B2GP-PLYP-D3(BJ)//ωB97X-D3(BJ) run on the gas-phase dissociative ionization e⁻ + BH(NH2) → B(NH2) + H⁺ + 2 e⁻ (remark: not checked against measurements) finished: 0 K thermochemical limit for the reaction = 16.59 eV
B2GP-PLYP-D3(BJ)//ωB97X-D3(BJ) run on gas-phase dissociative ionization e⁻ + Ge(iPr)Cl3 → GeCl3⁺ + iPr + 2 e⁻ (remark: not checked against measurements) finished: 0 K thermochemical limit for the reaction = 11.65 eV
B2GP-PLYP-D3(BJ)//ωB97X-D3(BJ) run on the gas-phase dissociative ionization e⁻ + SnHF2 → SnF2⁺ + H + 2 e⁻ (remark: not checked against measurements) finished: 0 K thermochemical limit for the reaction = 11.81 eV
r²SCAN-D4//ωB97X-D3(BJ) run on the gas-phase dissociative ionization e⁻ + IrF2(NH2) → IrF2⁺ + NH2 + 2 e⁻ (remark: not checked against measurements) finished: 0 K thermochemical limit for the reaction = 13.05 eV
CCSD(T)//ωB97X-D3(BJ) run on gas-phase dissociative ionization e⁻ + SiMe2(NHMe) → SiMe(NHMe) + CH3⁺ + 2 e⁻ (remark: not checked against measurements) finished: 0 K thermochemical limit for the reaction = 11.77 eV
ωB97M-V//ωB97X-D3(BJ) run on the gas-phase dissociative electron attachment e⁻ + Ru(OH)2 → Ru(OH)⁻ + OH (remark: not checked against measurements; a ground state's spin is unsure) finished: 0 K thermochemical limit for the reaction = 3.03 eV
ωB97M-V//ωB97X-D3(BJ) run on gas-phase dissociative ionization e⁻ + SiH(NEt2)2 → Si(NEt2)2 + H⁺ + 2 e⁻ (remark: not checked against measurements) finished: 0 K thermochemical limit for the reaction = 15.23 eV
PBE0-D3(BJ)//ωB97X-D3(BJ) run on gas-phase DI channel e⁻ + ReOF2 → 2e⁻ + ReOF⁺ + F (remark: not checked against measurements) finished: 0 K thermochemical limit for the reaction = 14.46 eV
B2GP-PLYP-D3(BJ)//ωB97X-D3(BJ) run on the gas-phase ion-pair formation e⁻ + Ir(acac) → Ir⁺ + acac⁻ + e⁻, acac: acetylacetonato (remark: not checked against measurements; includes a large, rough spin-orbit shift; a ground state's spin is unsure) finished: 0 K thermochemical limit for the reaction = 9.37 eV
r²SCAN-D4//ωB97X-D3(BJ) run on EI fragmentation NiCl2(AsH3) + e⁻ → [AsH3]⁺ + NiCl2 + 2e⁻ (gas phase) (remark: not checked against measurements) finished: 0 K thermochemical limit for the reaction = 10.39 eV
r²SCAN-D4//ωB97X-D3(BJ) run on gas-phase ion-pair formation e⁻ + Ir(thd)(CO) → Ir(CO)⁻ + thd⁺ (rearranged) + e⁻, thd: 2,2,6,6-tetramethyl-3,5-heptanedionato (remark: not checked against measurements) finished: 0 K thermochemical limit for the reaction = 8.63 eV
ωB97M-V//ωB97X-D3(BJ) run on EI fragmentation PH2(SiH3) + e⁻ → [SiH3]⁺ + PH2 + 2e⁻ (gas phase) (remark: not checked against measurements) finished: 0 K thermochemical limit for the reaction = 11.03 eV
r²SCAN-D4//ωB97X-D3(BJ) run on EI fragmentation ZnCl(OH) + e⁻ → [OH]⁺ + ZnCl + 2e⁻ (gas phase) (remark: not checked against measurements) finished: 0 K thermochemical limit for the reaction = 17.02 eV
ωB97M-V//ωB97X-D3(BJ) run on gas-phase dissociative electron attachment e⁻ + GeEtCl3 → GeCl3 + C2H5⁻ (remark: not checked against measurements) finished: 0 K thermochemical limit for the reaction = 3.48 eV
r²SCAN-D4//ωB97X-D3(BJ) run on gas-phase dissociative electron attachment e⁻ + HfCp(NMe2)2 → HfCp(NMe2) + NMe2⁻ (remark: not checked against measurements) finished: 0 K thermochemical limit for the reaction = 3.51 eV
PBE0-D3(BJ)//ωB97X-D3(BJ) run on the gas-phase dissociative ionization e⁻ + SiH(OMe)2 → Si(OMe)2⁺ + H + 2 e⁻ (remark: not checked against measurements) finished: 0 K thermochemical limit for the reaction = 10.20 eV
PBE0-D3(BJ)//ωB97X-D3(BJ) run on gas-phase dissociative electron attachment e⁻ + SiCl2(NEt2) → SiCl(NEt2) + Cl⁻ (remark: not checked against measurements) finished: 0 K thermochemical limit for the reaction = -0.67 eV
ωB97M-V//ωB97X-D3(BJ) run on the gas-phase dissociative ionization e⁻ + Ru(OH)3 → Ru(OH)2⁺ + OH + 2 e⁻ (remark: not checked against measurements; a ground state's spin is unsure) finished: 0 K thermochemical limit for the reaction = 11.72 eV
ωB97M-V//ωB97X-D3(BJ) run on gas-phase dissociative electron attachment e⁻ + SiCl2(NEtMe) → SiCl(NEtMe) + Cl⁻ (remark: not checked against measurements) finished: 0 K thermochemical limit for the reaction = -1.00 eV
CCSD(T)//ωB97X-D3(BJ) run on the gas-phase ion-pair formation e⁻ + 1,3-C4H6 → C2H3⁺ + C2H3⁻ + e⁻, parent molecule: 1,3-butadiene (remark: not checked against measurements) finished: 0 K thermochemical limit for the reaction = 12.86 eV
B2GP-PLYP-D3(BJ)//ωB97X-D3(BJ) run on gas-phase dissociative ionization e⁻ + SiBr(OMe) → Si(OMe)⁺ + Br + 2 e⁻ (remark: not checked against measurements) finished: 0 K thermochemical limit for the reaction = 10.06 eV
PBE0-D3(BJ)//ωB97X-D3(BJ) run on the gas-phase dissociative ionization e⁻ + ReOF5 → ReOF4⁺ + F + 2 e⁻ (remark: not checked against measurements) finished: 0 K thermochemical limit for the reaction = 13.14 eV
r²SCAN-D4//ωB97X-D3(BJ) run on the gas-phase ion-pair formation e⁻ + NiF(dmap) → Ni(dmap)⁺ + F⁻ + e⁻, dmap: 1-dimethylamino-2-propoxo (remark: not checked against measurements) finished: 0 K thermochemical limit for the reaction = 8.39 eV
r²SCAN-D4//ωB97X-D3(BJ) run on loss of Cl⁻ from SiCl3(OSiH3) on gas-phase electron attachment to leave neutral SiCl2(OSiH3) (remark: not checked against measurements) finished: 0 K thermochemical limit for the reaction = 1.11 eV